DFT results

Formula & Symmetry & System & Method & Result \\
\hline
D022-Ga$_3$Ti & - & - & GGA-PBEsol & density of states within about 0.2 eV of the Fermi energy 0.376 states/eV per atom; average Fermi velocity 5.383 10⁵ m/s \\
CoNiGeSi & Pmn21 & (010) surface, 5.3 Å film & r2SCAN meta-GGA & density of states within about 0.2 eV of the Fermi energy 0.989 states/eV per atom \\
Ti$_3$CN$_2$ & #12 & (1 0 0) facet, 9.0 Å slab & GGA-PBEsol & density of states within about 0.2 eV of the Fermi energy 0.405 states/eV per atom \\
Co2Si & Pnma & (100) surface, 7.2 Å film & r2SCAN meta-GGA & density of states within about 0.2 eV of the Fermi energy 0.736 states/eV per atom; degree of spin polarisation around E$_F$ -41.94 %; largest on-site spin moment 1.916 μ_B \\
ScBaGeSi & #38 & (0 1 0) facet, 4.3 Å slab & GGA-PBE & density of states within about 0.2 eV of the Fermi energy 1.282 states/eV per atom \\
WC-type MoP & - & - & GGA-PBE & density of states within about 0.2 eV of the Fermi energy 0.406 states/eV per atom; average Fermi velocity 5.998 10⁵ m/s \\
CrB-type CaSi & Cmcm & (001) surface, 5.8 Å film & GGA-PBE & density of states within about 0.2 eV of the Fermi energy 1.109 states/eV per atom \\
TiNi & - & (010) surface slab, approx. thickness 10 Å, Pt instead of the outermost Ni & r2SCAN meta-GGA & density of states within about 0.2 eV of the Fermi energy 1.025 states/eV per atom \\
WHfC & #156 & (11-20) facet, 7.7 Å slab & PW91 & density of states within about 0.2 eV of the Fermi energy 0.680 states/eV per atom \\
SnSiTe & P4/nmm & - & GGA-PBE & density of states within about 0.2 eV of the Fermi energy 0.462 states/eV per atom \\
CoSc$_3$C$_4$ & #71 & - & r2SCAN meta-GGA & density of states within about 0.2 eV of the Fermi energy 0.341 states/eV per atom \\
NiMnCoFe & #99 & (1 1 0) facet, 8.2 Å slab & GGA-PBEsol & density of states within about 0.2 eV of the Fermi energy 0.704 states/eV per atom; degree of spin polarisation around E$_F$ -38.87 %; largest on-site spin moment 3.804 μ_B \\
CrGeTe2 & P-3m1 & (10-10) surface, 14.4 Å film & GGA-PBE & density of states within about 0.2 eV of the Fermi energy 0.328 states/eV per atom; degree of spin polarisation around E$_F$ 85.26 %; largest on-site spin moment 3.613 μ_B \\
Al$_2$Mg & #65 & - & GGA-PBE & density of states within about 0.2 eV of the Fermi energy 0.393 states/eV per atom \\
rhombohedral Bi & #166 & (0001) facet, 7.8 Å slab & WC & density of states within about 0.2 eV of the Fermi energy 0.124 states/eV per atom \\
InTa$_4$Te$_4$Se$_4$ & #216 & (0 0 1) facet, 11.0 Å slab & GGA-PBEsol & density of states within about 0.2 eV of the Fermi energy 0.367 states/eV per atom \\